Task: estimate the DFT-PBEsol result for L12-ordered CoPt3 ((001)-plane biaxial strain: -1.5%) (remark: without LO-TO splitting).
Answer: maximum zone-center phonon frequency (no LO-TO splitting) 215 cm-1

Task: estimate the DFT-r2SCAN result for Hf5C2Ge2Sn (R3m) (remark: without LO-TO splitting).
Answer: maximum zone-center phonon frequency (no LO-TO splitting) 698 cm-1

Q: What does PET-OMAD-S (machine-learned potential) give for RbAu (rubidium auride) (Fm-3m) (same cell size and shape as CsAu) (remark: without LO-TO splitting)?
A: The maximum zone-center phonon frequency (no LO-TO splitting) is 55 cm-1.

Q: What does DFT-HSE06 give for Ti4RhPd (P4/mmm) (remark: without LO-TO splitting)?
A: The maximum zone-center phonon frequency (no LO-TO splitting) is 341 cm-1.

Q: What does r²SCAN+rVV10 give for Sn3Ge2S10 (P-3m1) ((0001)-plane biaxial strain: -0.8%) (remark: without LO-TO splitting)?
A: The maximum zone-center phonon frequency (no LO-TO splitting) is 387 cm-1.

Q: What does PET-OMat-S (machine-learned potential) give for CdSc4C2S (P-6m2) (remark: without LO-TO splitting)?
A: The maximum zone-center phonon frequency (no LO-TO splitting) is 511 cm-1.

Q: What does PET-OMAD-S (machine-learned potential) give for YRuIr (Imma) ((001)-plane biaxial strain: +3%) (remark: without LO-TO splitting)?
A: The maximum zone-center phonon frequency (no LO-TO splitting) is 230 cm-1.

Task: estimate the PET-OMAD-S (machine-learned potential) result for Ga3InAs2Sb2 (Pmm2) (remark: without LO-TO splitting).
Answer: maximum zone-center phonon frequency (no LO-TO splitting) 237 cm-1

Q: What does PET-MAD-S 1.6 (machine-learned potential) give for KBC (P63/mmc) (remark: without LO-TO splitting)?
A: The maximum zone-center phonon frequency (no LO-TO splitting) is 941 cm-1.

Task: estimate the rVV10 result for HfZrPtSe6 (P3m1) (+0.5% biaxial strain in the (0001) plane) (remark: without LO-TO splitting).
Answer: maximum zone-center phonon frequency (no LO-TO splitting) 243 cm-1

Task: estimate the DFT-PBEsol result for TaNb3CN3 (P4mm) (remark: without LO-TO splitting).
Answer: maximum zone-center phonon frequency (no LO-TO splitting) 627 cm-1

Q: What does HISS give for Pt2CuAl (I4/mmm) (remark: without LO-TO splitting)?
A: The maximum zone-center phonon frequency (no LO-TO splitting) is 279 cm-1.

Task: estimate the DFT (LDA) result for MgHgSe2 (I-42d) (uniaxial strain ε = -2% along [001]) (remark: without LO-TO splitting).
Answer: maximum zone-center phonon frequency (no LO-TO splitting) 301 cm-1

Task: estimate the DFT-r2SCAN result for L10 AuCu (+2% strain along [110], no Poisson relaxation) (remark: without LO-TO splitting).
Answer: maximum zone-center phonon frequency (no LO-TO splitting) 183 cm-1

Task: estimate the PET-OMat-S (machine-learned potential) result for Ta3WCo2 (Fmm2) (remark: without LO-TO splitting).
Answer: maximum zone-center phonon frequency (no LO-TO splitting) 323 cm-1

Task: estimate the PET-OMAD-S+D3(BJ) (machine-learned potential) result for tetragonal CHN (I4mm) (at 6 GPa) (remark: without LO-TO splitting).
Answer: maximum zone-center phonon frequency (no LO-TO splitting) 3023 cm-1

Q: What does DFT-HSE06 give for K3Cu3P2 (R-3m) (at 1 GPa) (remark: without LO-TO splitting)?
A: The maximum zone-center phonon frequency (no LO-TO splitting) is 371 cm-1.

Q: What does r²SCAN+D3(BJ) give for InAlTe3 (P21/m) (shear strain of +3.6% between the [010] and [001] directions) (remark: without LO-TO splitting)?
A: The maximum zone-center phonon frequency (no LO-TO splitting) is 398 cm-1.

Q: What does DFT-PBEsol give for Mg5SeTe4 (I-4m2) ((001)-plane biaxial strain: -2%) (remark: without LO-TO splitting)?
A: The maximum zone-center phonon frequency (no LO-TO splitting) is 300 cm-1.

Q: What does DFT-r2SCAN give for Ag2CuTaTe4 (P-42m) (at 1.5 GPa) (remark: without LO-TO splitting)?
A: The maximum zone-center phonon frequency (no LO-TO splitting) is 211 cm-1.

Task: estimate the PET-OMat-S+D3(BJ) (machine-learned potential) result for In2Ga3AsP4 (R3m) (remark: without LO-TO splitting).
Answer: maximum zone-center phonon frequency (no LO-TO splitting) 370 cm-1

Q: What does DFT-r2SCAN give for tetragonal BaPbO3 (I4/mcm) (-2% biaxial strain in the (100) plane) (remark: without LO-TO splitting)?
A: The maximum zone-center phonon frequency (no LO-TO splitting) is 658 cm-1.

Task: estimate the PET-OMAD-S (machine-learned potential) result for Sc6PtAl2 (P-62m) (same cell size and shape as Hf6PtAl2) (remark: without LO-TO splitting).
Answer: maximum zone-center phonon frequency (no LO-TO splitting) 289 cm-1

Task: estimate the DFT-PBEsol result for Hg7SeTe6 (R3m) (remark: without LO-TO splitting).
Answer: maximum zone-center phonon frequency (no LO-TO splitting) 157 cm-1

Task: estimate the DFT-r2SCAN result for Nb3Rh (Pm-3n) (-0.5% uniaxial strain along [110]) (remark: without LO-TO splitting).
Answer: maximum zone-center phonon frequency (no LO-TO splitting) 300 cm-1

Task: estimate the DFT-PBEsol result for Sr2Ir3Ge (R-3m) (remark: without LO-TO splitting).
Answer: maximum zone-center phonon frequency (no LO-TO splitting) 206 cm-1

Task: estimate the DFT-r2SCAN result for NaRhS2 (P-3m1) (+2% strain along [11-20], no Poisson relaxation) (remark: without LO-TO splitting).
Answer: maximum zone-center phonon frequency (no LO-TO splitting) 320 cm-1

Q: What does DFT-PBEsol give for Cu2Co2PtNi (P4/mmm) ((001)-plane biaxial strain: -1%) (remark: without LO-TO splitting)?
A: The maximum zone-center phonon frequency (no LO-TO splitting) is 282 cm-1.

Q: What does Stillinger-Weber (force field) give for Cd4S3Te (P-4m2) (remark: without LO-TO splitting)?
A: The maximum zone-center phonon frequency (no LO-TO splitting) is 377 cm-1.

Task: estimate the SevenNet-0 (machine-learned potential) result for SrAg2Ga (R-3m) (uniaxial strain ε = +1.6% along [1-100]) (remark: without LO-TO splitting).
Answer: maximum zone-center phonon frequency (no LO-TO splitting) 134 cm-1

Task: estimate the PET-OMat-S (machine-learned potential) result for AgCuHgPbTe4 (I-4) (same cell size and shape as AgCuHgGeTe4) (remark: without LO-TO splitting).
Answer: maximum zone-center phonon frequency (no LO-TO splitting) 192 cm-1

Task: estimate the DFT-PBEsol result for ZrPd3Au2 (Cmmm) ((001)-plane biaxial strain: +1%) (remark: without LO-TO splitting).
Answer: maximum zone-center phonon frequency (no LO-TO splitting) 197 cm-1